Simulation summary

compound; space group; case; method; remark; result
spinel V2ZnO4; -; -; DFT (r2SCAN); -; formation energy -2.40 eV per atom
(116)-oriented CoNd2O4 surface; I4/mmm, No. 139; -; DFT (r2SCAN); -; specific surface energy 1.05 J/m2
pseudowollastonite-type SrGeO3; C2/c; -; r²SCAN+rVV10; -; formation energy -2.56 eV per atom
Al8In10ZnSiP20; P1, No. 1; -; hybrid DFT (HSE06); -; calculated band gap 2.23 eV
Zn7GeRuMo15O56; P1, No. 1; -; DFT (r2SCAN); -; "crystallographic density Dx 3.47 g cm⁻³; E_coh per atom 5.20 eV per atom"
Ga7Zn2K2P9; Imm2, No. 44; -; r²SCAN+rVV10; -; net spin moment 0.00 μB per atom
Cr3MgSe4; I4/mmm, No. 139; -; DFT (r2SCAN); the magnetic order is undecided; "maximum atomic magnetic moment μ_max 3.68 μ_B; magnetisation μ0M 0.32 T; absolute value of the spin polarization at EF 35 %; lowest energy among non-FM spin configurations, referenced to FM -4 meV per magnetic atom"
(112)-oriented CuTiGe surface; I4/mmm, No. 139; slab: large; DFT (r2SCAN); -; r²SCAN adsorption energy of H -0.44 eV
Au6AlSe2; C2; (001) surface; RPBE; -; "energy of adsorption of CO (GGA-RPBE) -0.16 eV; energy of adsorption of COOH (GGA-RPBE) -0.17 eV; difference in adsorption energies ΔΔE_ads(CO − COOH) at the RPBE level 0.01 eV"
Na2Mg5B4N8; C222; -; DFT (r2SCAN); -; compression modulus 71 GPa
Be4Zn2SeS5; P1, No. 1; -; derived from a search for surface states (r²SCAN+rVV10); may differ on a face or cut of like energy; bulk bandgap retention at the surface with a semilocal functional 96 %
CaPbS2; P4/mmm; -; r²SCAN+rVV10; -; "crystallographic density Dx 5.22 g cm⁻³; decomposition energy (negative if stable) 21 meV/atom; E_coh per atom 4.42 eV per atom"